DFT results

Q: What does r²SCAN on HSE06 geometries give for Ta at an interstitial site in monoclinic hafnium(IV) oxide in P21/c (charge +2, spin 1/2, about C1 symmetry, nucleus: O with 4 Hf at 2.13 to 2.25 Å, 3.37 Å from the atom with the most spin) (remark: in a test radical the isotropic part was over 25% off the all-electron value)?
A: The a_iso(¹⁷O) is -13.0 MHz and the ¹⁷O anisotropic hfi parameter (A∥ − a)/2 is -2.86 MHz.